CuRhO₂ [P6₃/mmc], temperature: 300
functional: Boltzmann equation in the hybrid HSE06
mean lattice thermal conductivity in HSE06 at 300 K: 118.5 W/(m K)
lattice thermal conductivity in its worst direction at 300 K by the Boltzmann equation in HSE06: 114.18 W/(m K)
ratio of the best direction's lattice thermal conductivity to the worst's at 300 K by the Boltzmann equation in HSE06: 1.06
mean width of the phonons, as a share of their frequency, at 300 K by the Boltzmann equation in HSE06: 0.28 %
share of the lattice thermal conductivity that is tunnelling between modes at 300 K by the Boltzmann equation in HSE06: 0.17 %

KNiO2 [C2/m], temperature: 300
functional: Boltzmann equation in the hybrid HSE06
remark: without scattering by spins
mean lattice thermal conductivity in HSE06 at 300 K: 5.92 W/(m K)
lattice thermal conductivity in its worst direction at 300 K by the Boltzmann equation in HSE06: 1.45 W/(m K)
ratio of the best direction's lattice thermal conductivity to the worst's at 300 K by the Boltzmann equation in HSE06: 9.41